1. VCrFe2 in F-43m: WC density of states within about 0.4 eV of the Fermi level 1.077 states/eV per atom, spin polarisation near the Fermi level 23.42 %, largest spin moment on one atom 1.788 μB